First-principles data

ordered In1.5Ga0.5O3 (space group #148), Ga_{In} center, in the growth environment that most promotes this defect / r2SCAN with HSE06 band edges / formation energy with the Fermi level at midgap: 0.57 eV
CrLi3Se6V2 (space group #12) / r²SCAN / energy above the hull (EAH): 23 meV atom⁻¹
amorphous Mo-Al (28 at.% Al, balance Mo) / r²SCAN (remark: a learned potential made the glass; the density missed its lab check) / tensile modulus: 150.271 GPa
Au2Ca3Zn (space group #123), Au-197 Moessbauer spectrometry / r²SCAN / ΔEQ(Au): -0.55 mm/s / electric field gradient (EFG) Vzz at gold nuclei: -5.21 ×10²¹ V/m² / EFG asymmetry parameter η at the Au site: 0.00
ordered Sr0.8Ca0.2Te (space group #139) / r2SCAN+rVV10 and r2SCAN / hole effective mass including the polaron correction: 0.86 mₑ
AuSrTe3Y (space group #63), Au-197 Moessbauer spectrometry / r2SCAN+rVV10 / ΔEQ(Au): 0.73 mm/s / electric field gradient (EFG) Vzz at gold nuclei: 6.38 ×10²¹ V/m² / EFG asymmetry parameter η at the Au site: 0.68
Rb4CuSi2O7 (space group P-1), at 300 K / r²SCAN / percent 4-phonon contribution to τ⁻¹ of heat-carrying phonons: 15 / percentage contribution of tunneling to thermal conductivity: 18
Sr2In2O5 (space group C2/m), Mn on In's site, in the growth that favours it most / r2SCAN with HSE06 band edges (remark: further charges may be stable) / formation energy (charge +1, Fermi level at VBM): -0.87 eV / formation energy (charge 0, Fermi level at VBM): 0.96 eV
AuMoPd6 (space group #123), Au-197 Moessbauer spectrometry / r²SCAN / ΔEQ(Au): 0.57 mm/s / electric field gradient (EFG) Vzz at gold nuclei: 5.40 ×10²¹ V/m² / EFG asymmetry parameter η at the Au site: 0.00
AlLa2O6Sc (space group #14), Sc_{La} center / r2SCAN with HSE06 band edges / no-phonon line energy for hole trapping by the defect in charge state -1: 5.27 eV / relaxation energy E_rel (hole capture, initial charge -1): 1.14 eV / avg. phonon energy (h⁺ capture at q = -1): 50 meV / peak emission energy Eem for hole capture at charge -1 (if radiative): 4.14 eV / emission linewidth at room temperature for hole capture by the -1 charge state: 0.65 eV
Cr3V5 (space group #123) / r²SCAN / elastic stiffness C44: 45.3 GPa / elastic stiffness C66: 35.7 GPa
CoNi2Rh (space group #25) / r2SCAN+SOC / μ_orb of Rh (spins ∥ c): 0.057 Bohr magnetons / orbital moment μL of Rh for b-axis magnetisation: 0.055 Bohr magnetons
cubic Dy2O3, Ga_{Dy} center, 8a site at x = 0, y = 0, z = 0, growth conditions giving the lowest defect formation energy / r2SCAN with HSE06 band edges / formation energy (charge +2, Fermi level at VBM): 0.53 eV
IrMgO6Sr2 (space group #87) / r²SCAN / electric field gradient (EFG) Vzz at iridium nuclei: 1.31 ×10²¹ V/m² / EFG asymmetry parameter η at the Ir site: 0.00 / Ir quadrupolar coupling constant CQ (absolute value): 25.8 MHz / highest Ir NQR frequency: 12.9 MHz
AuLa3S6 (space group #2) / r2SCAN+rVV10 / electric field gradient (EFG) Vzz at gold nuclei: 19.6 ×10²¹ V/m² / EFG asymmetry parameter η at the Au site: 0.46 / Au quadrupolar coupling constant CQ (absolute value): 260 MHz / highest Au NQR frequency: 134 MHz
Y3Si5 on AlGaAs2(110) / r²SCAN / interfacial energy γ: 0.10 J m⁻²